{"formula": "NiHf3Si3", "sg": "C2/m, no. 12", "case": "Zn-for-Ni substitution, 1 in 6", "xc": "DFT-PBEsol", "ΔE_sub [eV]": 1.46}
{"formula": "Bi2Pd4Sr", "sg": "I4/mcm, no. 140", "case": "neutral Pd-on-Bi antisite defect, 28-atom cell", "xc": "DFT (r2SCAN)", "avg. 1NN radial relaxation around the defect (+ outward, − inward) [Å]": -0.027, "maximum change in position of a host atom [Å]": 0.251}